Computed values

## SrAu₆In₂Al₂ (space group C2/m, No. 12)
DFT (r2SCAN) results
electrons per atom (filled shells, Al 3p): 2.4
band centre from the Fermi level (filled shells, Al 3p): -3.68 eV